First-principles data

Formula & Symmetry & Case & Functional & Electron work function [eV] & experimental value \\
\hline
alpha-titanium(II) oxide & #12 & (100) surface plane, 5.3 Å thick film & PBEsol & 2.84 & TiO (phase not stated): work function = 4.7 eV (photoemission spectroscopy) \\